With r²SCAN, we obtain for an O atom (neighbours Ga at 1.82 Å (which has 4 O), Ga at 1.84 Å (4 O), Zn at 2.08 Å (4 O); 2.6 Å from the defect) at an O vacancy with one H 2.5 Å away (charge -1; as H on metal; the missing O was bonded to 1 Ga and 2 Zn; the metals nearest to the vacant site are Ga at 1.6 Å, Zn at 1.7 Å, Zn at 2.2 Å, Ga at 2.9 Å and Ga at 3.3 Å) in amorphous Ga-Zn oxide (Ga:Zn = 1:1) (remark: not checked against measurements; a learned potential made the glass; metals trap two of the electrons; without the cell's charged background, about 0.2 eV higher per unit of positive charge; with the core hole its sign may differ) an initial-state O 1s binding-energy shift (relative to its element's mean in the defect-free film) of -0.28 eV and an initial-state O 1s binding-energy shift (relative to the same atom without the defect) of -0.47 eV. Calculations on an O atom (bonded to 4 Ga; to 3 Ga without the defect; 3.95 Å from the defect) at an O vacancy holding one H (charge -1; as H on metal; the missing O was bonded to 3 Ga; nearest metals Ga at 1.9 Å, Ga at 2.0 Å, Ga at 2.5 Å, Ga at 2.9 Å and Zn at 3.0 Å) in amorphous gallium-zinc oxide (5:1 Ga:Zn) with LAK on r2SCAN geometries (remark: such values missed their lab check; a learned potential made the glass; metals trap two of the electrons; includes a lasting rearrangement of the glass; the sign means little, as η is near 1) yield a quadrupole coupling C_Q of ¹⁷O of -2.54 MHz. Calculations on SiMe3(NMe2) adsorbed on bare tetragonal W2N(001), of the β-Mo2N type (coverage 0.68 per nm², intact) with rev-vdW-DF2 (remark: the surface is metastable, as it has a lower form; at best metastable, as a reacted form is lower in r2SCAN+rVV10) yield a shortest bond from adsorbate N to surface W of 2.37 Å. Calculations on the Nb–Sc complex (NbZr–ScZr) in m-zirconia (lowest-energy configuration for each charge state) with HSE (remark: the pair may not be bound; its two charges lie on unlike sites or axes; not checked against measurements) yield a transition level above valence band (-1/-2) of 4.68 eV, a pressure coefficient of the transition level's height above the valence band (-1/-2) of 20 meV/GPa and a pressure coefficient of the transition level's depth below the conduction band (-1/-2) of -24 meV/GPa.